amorphous InGaZnO4 of low density (5.53 g/cm³), O atom (neighbours Ga at 1.77 Å (which has 3 O), In at 2.18 Å (5 O), In at 2.21 Å (5 O); 2.66 Å from the defect) at an O vacancy (charge +2; the missing O was bonded to 1 In, 1 Ga and 2 Zn; nearest metals Ga at 2.4 Å, In at 2.5 Å, Zn at 2.5 Å, Zn at 2.8 Å and Ga at 3.2 Å); HSE06 ΔSCF on r2SCAN geometries (remark: not checked against measurements; a learned potential made the glass; without the cell's charged background, about 0.2 eV higher per unit of positive charge); O 1s core-level shift (CLS) from the mean O binding energy in the pristine film: 0.40 eV